| formula | symmetry | theory | remark | energy of mixing from Be3MnCoZn3 and Be3FeCoZn3 in the P-4m2 structure [meV/atom] |
|---|---|---|---|---|
| Be6MnFeCo2Zn6 | I-42m | vdW-DF-cx | doubtful: it includes the strain energy of another functional's geometry | -1.741 |